{"formula": "t-HfO2 (101) slab in vacuum (P42/nmc, 6 cation layers)", "case": "3.6 × 3.6 × 5.2 Å cell setting, adsorbate-free, 2 Hf-site Sc dopant(s) and 1 vacant O site(s) per 45 Å² cell, dopants at mid-thickness", "xc": "one-shot HSE06 on r2SCAN+rVV10 orbitals and geometries", "remark": "not checked against measurements; includes the doped film's leaving its phase", "solution energy (taking up bixbyite Sc2O3 and giving off monoclinic HfO2) [eV per Sc]": -0.377}